Compound & System & Functional & Remark & Result \\
\hline
near-interface Si vacancy bearing 2 H atoms in the Si3N4/Si(001) stack & in the silicon, 1.2 Å away from interface 1 & TASK & one site in one model; one charge is only metastable; the same calculation in HSE06 missed its lab check & -1/-2 trap level above the silicon valence band edge 1.40 eV \\
Si vacancy near the interface of a HfO2/SiO2 stack on Si(110) & 2.7 Å into the Si from interface 4, the lower (110) face of Si against SiO2, at a site bonded to 4 Si & HISS & one site in one model; one charge is only metastable; the same calculation in HSE06 missed its lab check & -1/-2 trap level above the silicon valence band edge 1.50 eV \\
N on Si's site with added H near the interface of nitrided SiO2 on Si(001) & in the silicon, 2.6 Å away from interface 1 & DFT-HSE06 & one site in one model; the passivant doesn't stay bonded at the defect; includes a wider rearrangement of the stack; this method missed its lab check & +1/0 trap level above the silicon valence band edge 0.39 eV; 0/-1 trap level above the silicon valence band edge 0.95 eV \\
interstitial H near the interface of ZrO2/SiO2 on Si(001) & 0.4 Å into the amorphous ZrO2 from interface 2, the first interface of SiO2 with ZrO2, bonded to 1 O at charge +1, bonded to 2 Zr at charge -1 & TASK & one site in one model; includes a wider rearrangement of the stack; its depth differs with its charge; the same calculation in HSE06 missed its lab check & +1/-1 trap level above the silicon valence band edge 0.11 eV \\
interstitial H near the interfaces of Hf0.5Zr0.5O2 over SiO2 on Si(001) & 0.7 Å into the amorphous SiO2 from interface 2, the first interface of SiO2 with Hf0.5Zr0.5O2, bonded to 1 O at charge +1, bonded to 1 Hf + 1 Zr at charge -1 & DFT-HSE06 & one site in one model; one charge is only metastable; the H stays a proton, with its electrons on the stack's own atoms; this method missed its lab check & +1/0 trap level above the silicon valence band edge 1.61 eV; thermodynamic transition level (+1/0), energy below the conduction band minimum of Si -0.48 eV; +1/0 CTL referenced to the VBM of amorphous SiO2 5.14 eV; thermodynamic transition level (+1/0), energy below the conduction band minimum of amorphous SiO2 2.34 eV; +1/0 CTL referenced to the VBM of amorphous Hf0.5Zr0.5O2 4.71 eV; thermodynamic transition level (+1/0), energy below the conduction band minimum of amorphous Hf0.5Zr0.5O2 0.59 eV \\
La on Si's site near the interface of Si4O5N2 on Si(001) & 1.5 Å into the amorphous Si4O5N2 from interface 2, at a site bonded to 1 N + 3 O & HISS & one site in one model; the same calculation in HSE06 missed its lab check & 0/-1 trap level above the silicon valence band edge 0.76 eV \\
interstitial H near the interface of HfO2 on Si(001) & 0.2 Å into the Si from interface 1, the upper (001) face of Si against HfO2, bonded to 1 O at charge +1, bonded to 2 Hf at charge -1 & DFT-HSE06 & one site in one model; one charge is only metastable; its rebonding leaves an atom further out short of a bond; its depth differs with its charge; this method missed its lab check & +1/0 trap level above the silicon valence band edge 2.70 eV; thermodynamic transition level (+1/0), energy below the conduction band minimum of Si -1.58 eV; +1/0 CTL referenced to the VBM of amorphous HfO2 4.87 eV; thermodynamic transition level (+1/0), energy below the conduction band minimum of amorphous HfO2 0.68 eV \\